{"formula": "TlBiTe2", "sg": "R3m", "xc": "HSE", "remark": "without LO-TO splitting", "top zone-centre optical mode [cm⁻¹]": 121}
{"formula": "orthorhombic In4N2AsSb", "sg": "Pmm2", "xc": "r²SCAN", "lowest zone-center optical phonon frequency (negative if imaginary) [cm⁻¹]": 46.09}
{"formula": "cubic Zr3In", "sg": "Pm-3n", "xc": "HSE", "theoretical band gap [eV]": 0.0}
{"formula": "pyrite-type platinum diphosphide", "xc": "r²SCAN", "formation enthalpy [eV/atom]": -0.8}